| Compound | Symmetry | System | Theory | Remark | Result |
|---|---|---|---|---|---|
| the gas-phase silylation Ti(CH3)Cl3 + SiHCl3 → Ti(SiCl3)Cl3 + CH4 | - | - | transition-state theory with Eckart tunneling on r2SCAN-D4//ωB97X-D3(BJ) | not checked against measurements | log10(k_∞/cm³ molecule⁻¹ s⁻¹) at 100 °C -30.3; log10(k_∞/cm³ molecule⁻¹ s⁻¹) at 200 °C -27.2; log10(k_∞/cm³ molecule⁻¹ s⁻¹) at 300 °C -25.2; log10(k_∞/cm³ molecule⁻¹ s⁻¹) at 400 °C -23.7 |
| Ge at the Σ7 (0001) twist boundary in hexagonal close-packed Ru | - | 1.33 nm² per solute atom | r2SCAN | this method missed its lab check | solute binding energy at the most stable site relative to a substitutional site in bulk Ru, negative if bound -0.71 eV |
| zinc-blende SiC | - | gold atom occupying a silicon lattice site, total magnetic moment 2 μB for q = +1 and 3 μB for q = 0 | HSE06 | such barriers missed their lab check, and real ones can be far lower | ΔE_b for electron capture, q = +1 (classical, from potential energy curves along the configuration coordinate) 2.02 eV; E_b (Marcus), electron capture, q = +1 2.40 eV; nonradiative hole capture barrier in the Marcus approximation, charge state 0 before capture 0.13 eV |
| wurtzite AlN | - | calcium–magnesium complex (Ca_Al–Mg_Al), charge +1, spin 3/2, about Cs symmetry, nucleus: Al with 4 N at 1.86 to 1.90 Å, 5.24 Å from the atom with the most spin, mean of 2 alike | DD-PBE0 on HSE06 geometries | a state with opposed spins is lower; the ground state is unsure; the isotropic part lacks core polarization | ²⁷Al isotropic hyperfine coupling constant -9.14 MHz; ²⁷Al anisotropic hyperfine constant b (A∥ = a + 2b) 0.31 MHz |
| monoclinic HfO2 | P2_1/c | zirconium–oxygen complex (Zr_Hf–O_i), charge +1, spin 1/2, about C1 symmetry, nucleus: O with 2 Hf at 2.06 to 2.13 Å, 1 Zr at 2.10 Å and 1 O at 2.20 Å, 2.2 Å from the atom with the most spin | r2SCAN on HSE06 geometries | this charge is never the stable one | electric quadrupole interaction constant eQV_zz/h of O-17 -2.26 MHz; Voronoi spin population of the atom 0.204 electrons |
| V at the Σ5 symmetric tilt grain boundary on the (310) plane with [001] tilt axis in fcc Cu | - | 0.81 nm² per solute atom | RPBE | the same calculation in r2SCAN missed its lab check | solute binding energy at the most stable site relative to a substitutional site in bulk Cu, negative if bound -0.46 eV |
| cubic Y2O3 | - | aluminum–silicon complex (Al_Y–Si_Y), charge 0, spin 1/2, on the Y site with 6 O at a mean 2.28 Å and the Y site with 6 O at a mean 2.28 Å, about C1 symmetry, nucleus: Y with 6 O at 2.20 to 2.72 Å, with the most spin | HSE06 | hardly checked against measurements for such a metal; this charge is never the stable one; the orbital term is left out, and may be large; the isotropic part lacks core polarization | isotropic HFCC of ⁸⁹Y -85.7 MHz; ⁸⁹Y uniaxial hyperfine constant (A∥ − a_iso)/2 -4.57 MHz |
| amorphous InGaZnO4 surface carrying 6.9 × 10¹⁴ OH/cm² | - | band of the antisymmetric Si-C stretch of CH3 bonded to Si (mixed with the rock of CH3 bonded to Si; skeletal bend at Si bonded to two C, N and O; one mode per cell) at the reacting site before the step O-H* + O-SiMe2(NMe2)* → (O)2SiMe2* + HNMe2 (earlier: SiMe2(NMe2)2 binds at O-H and loses NMe2 as HNMe2), simulation cell of 1.2 nm² | rev-vdW-DF2 | such values missed their lab check in r2SCAN+rVV10; one small patch, and a learned potential made the glass | harmonic vibrational wavenumber ν̃ 780 cm^-1 |